Calculated properties

Task: estimate the PBEsol result for the Sn3Pt2Ca(211) surface [Pn-3m].
Answer: E_vac − EF 3.9 eV

Task: estimate the r²SCAN result for the OsRe3ZrY(20-23) surface [P63mc].
Answer: specific surface energy 2.8 J/m^2

Q: What does r²SCAN give for TaTe4 (tantalum tetratelluride) [P4/ncc]?
A: The B0 is 38 GPa.

Q: What does derived from HSE06, and from the study of doping limits (r2SCAN, against HSE06's band edges) give for ZnLi2Si2Te2Se4 [P1]?
A: The width of the Fermi-level window between the doping limits is 0.31 eV.

Task: estimate the the study of a defect (r2SCAN, along one configuration coordinate) result for a Ni_{Cu} center in kesterite-type CuLi2PS4.
Answer: width of the acceptor-related luminescence band at room temperature 0.32 eV and Huang-Rhys factor of the defect 7.1

Task: estimate the r²SCAN result for the (100) surface of Ni3CuN [Pm-3m] (slab: large).
Answer: r²SCAN ΔE_ads(F) -0.85 eV

Task: estimate the r2SCAN+rVV10 result for Li3Cs4SiSbAs2Te [P2/m] (spin-restricted).
Answer: calculated min. direct gap 0.78 eV

Task: estimate the HSE06 result for Co7SrF16 [Fm-3m] (remark: the magnetic order is undecided).
Answer: maximum local moment m_max 2.73 μ_B, μ0M 0.13 T and ferromagnetic stabilization energy relative to the lowest competing magnetic order -9 meV per magnetic atom

Task: estimate the r2SCAN+rVV10 result for NbTe [P-6m2].
Answer: mean atomic volume 21 Å³ per atom

Task: estimate the the study of doping limits (r2SCAN, against HSE06's band edges) result for OsSeS [P213].
Answer: p-type doping limit relative to the valence band maximum -0.34 eV and n-type Fermi-level limit below EC -1.51 eV

Task: estimate the PBEsol result for the (001) surface of W4GaB4 [Immm].
Answer: E_vac − EF 4.6 eV

Task: estimate the r²SCAN result for AlHfMn2 [Fm-3m].
Answer: maximum local moment m_max 3.17 μ_B, μ0M 1.01 T, absolute DOS spin polarization at EF 39 % and ferromagnetic stabilization energy relative to the lowest competing magnetic order 34 meV per magnetic atom

Q: What does RPBE give for the marcasite-type ruthenium diantimonide(101) surface [Pnnm]?
A: The Ead of H using RPBE is -0.18 eV.

Task: estimate the r2SCAN+rVV10 result for a H_{i} center in BeZnTe2 [I-42d].
Answer: binding energy of an extra hydrogen atom to the host lattice -2.08 eV and V(host + one H atom) − V(host) 4.6 Å3

Task: estimate the r²SCAN result for La2CuAlO6 [R-3].
Answer: B0 182 GPa

Task: estimate the DD-r2SCANH with spin-orbit coupling result for Ge3SiO8 [P21/c].
Answer: smallest vertical gap relative to the band gap Eg, both from DD-r2SCANH 0.00 eV

Q: What does r2SCAN+rVV10 give for the Hf16CsSi16Sb8Te8(001) surface [C2/m]?
A: The E_vac − EF is 2.6 eV.

Q: What does r²SCAN give for IrYO5 [C2/c]?
A: The mean atomic volume is 14 Å³ per atom.

Task: estimate the r²SCAN result for Os2Dy5O12 [C2/m].
Answer: ΔEf -3.0 eV per atom

Task: estimate the r2SCAN+rVV10 result for RaBaPt [R3m].
Answer: net magnetic moment μ 0.0 μB per atom

Q: What does r2SCAN+D3 give for Ta2SbSe2 [P21/m]?
A: The B0 is 90 GPa.

Task: estimate the r2SCAN+rVV10 result for RuTeS [P213].
Answer: mean atomic volume 18 Å³ per atom

Q: What does r2SCAN+rVV10 give for the Bi12Ir4Li(110) surface [Im-3]?
A: The specific surface energy is 0.8 J/m^2.

Q: What does r²SCAN give for NbPbF6 [R-3m] (remark: the magnetic order is undecided)?
A: The maximum local moment m_max is 0.49 μ_B, the μ0M is 0.07 T and the ferromagnetic stabilization energy relative to the lowest competing magnetic order is 0.0 meV per magnetic atom.

Task: estimate the r2SCAN+rVV10 result for TaLi11RbSb3S16 [P-1].
Answer: B0 27 GPa

Task: estimate the r2SCAN+rVV10 result for Ta2Sb [P4/nmm].
Answer: mean atomic volume 21 Å³ per atom

Q: What does RPBE give for the (110) surface of Sc3Hf3Ru8Bi2 [Pm-3m]?
A: The Ead of N using RPBE is -1.31 eV.

Task: estimate the r²SCAN result for LuCaLi3SiN4 [C2/m].
Answer: mean atomic volume 11 Å³ per atom

Task: estimate the r²SCAN result for La3Si6N11 [P4bm].
Answer: crystallographic density Dx 4.87 g cm⁻³, signed distance to the hull of all other phases (positive above) -29 meV atom⁻¹ and atomisation energy per atom 6.15 eV per atom

Q: What does r²SCAN give for Na2Mo2O7 [C2/m]?
A: The crystallographic density Dx is 3.36 g cm⁻³, the signed distance to the hull of all other phases (positive above) is 22 meV atom⁻¹ and the atomisation energy per atom is 5.21 eV per atom.
When Na2Mo2O7 (orthorhombic, Cmce) is measured, the density is 3.53 g/cm³.

Q: What does r²SCAN give for interstitial H in MgSc7In8Te16 [C2/m]?
A: The binding energy of an extra hydrogen atom to the host lattice is -1.21 eV, the V(host + one H atom) − V(host) is -9.4 Å3 and the change in total magnetic moment of the cell on adding one H atom is 0.00 μ_B.

Q: What does r²SCAN give for AlCuNi2 [Pmma]?
A: The net magnetic moment μ is 0.0 μB per atom.